DFT results

formula & symmetry & system & method & remark & result \\
\hline
NASICON Ti₂(PO₄)₃ & - & - & r²SCAN & - & root-mean-square displacement of titanium along the c axis at 298 K 0.078 Å; rms displacement of Ti perpendicular to c at 298 K 0.077 Å; root-mean-square displacement of phosphorus along the c axis at 298 K 0.080 Å; rms displacement of P perpendicular to c at 298 K 0.074 Å; root-mean-square displacement of oxygen along the c axis at 298 K 0.115 Å; rms displacement of O perpendicular to c at 298 K 0.117 Å \\
Ba₂Ca₂BiPO & I4mm & for T = 600 K & r2SCAN+rVV10 & - & median phonon group velocity (heat-carrying modes, minimum-κ direction) 1.7 km s⁻¹; median phonon lifetime (heat-carrying modes, minimum-κ direction) 16 ps \\
K₂U₂O₇ & P2₁/c & holes & HSE06 with spin–orbit coupling & - & maximum PF/τ at 300 K 6.6 ×10¹⁰ W/(m K² s); maximum PF/τ at 600 K 12 ×10¹⁰ W/(m K² s); maximum PF/τ at 900 K 14 ×10¹⁰ W/(m K² s) \\
Ba₂CaP₂ & P2₁/c & for T = 300 K & r2SCAN+rVV10 & - & 100 × F_cubic/F_harmonic at classical thermal displacements 18; Γ_4ph as a percentage of Γ_total for heat-carrying phonons 8; coherence contribution to lattice thermal conductivity in percent 17 \\
Cu2ZnSiTeSe3 & Cm & - & r²SCAN & - & energy above the convex hull 30 meV/atom; cohesive energy 3.38 eV per atom; density 5.42 g cm⁻³; formation energy with SOC -0.404 eV per atom \\
LiMgVO₄ & Cmcm & electrons & r2SCAN with spin–orbit coupling & The electrons are so heavy that they may hop rather than move in bands, which the calculation assumes & Seebeck coefficient α for a doping density of 1e+18/cm³ at 300 K -699 μV K⁻¹; Seebeck coefficient α for a doping density of 1e+19/cm³ at 300 K -501 μV K⁻¹; Seebeck coefficient α for a doping density of 1e+20/cm³ at 300 K -306 μV K⁻¹; Seebeck coefficient α for a doping density of 1e+21/cm³ at 300 K -136 μV K⁻¹ \\
CaAl₂Si₆O₁₆ & P1 & - & r²SCAN & - & largest component of the Pockels tensor 1.01 pm/V; largest EO figure of merit n³r 3.59 pm/V; maximum n³r/ε with ε along the applied field 0.72 pm/V \\
orthorhombic Cu₂ZnGeS₄ & - & holes & r2SCAN with spin–orbit coupling & The undoped crystal's own electrons and holes change the coefficient by 10 μV/K or more up to 10¹⁸ per cm³ at 900 K, and the second set's often at heavier doping and lower temperature too. Those values hang on the gap, and on giving electrons and holes the same relaxation time. r2SCAN usually makes a gap too narrow. HSE06 gives these bands a gap of 1.77 eV & Seebeck coefficient α for a doping density of 1e+18/cm³ at 300 K 504 μV K⁻¹; Seebeck coefficient α for a doping density of 1e+19/cm³ at 300 K 309 μV K⁻¹; Seebeck coefficient α for a doping density of 1e+20/cm³ at 300 K 139 μV K⁻¹; Seebeck coefficient α for a doping density of 1e+21/cm³ at 300 K 60 μV K⁻¹ \\